Computed values

PBEsol predicts that NaInCl4 in R-3m (remark: doubtful) has a directionally averaged hole effective mass (harmonic mean) of 1.782 mₑ.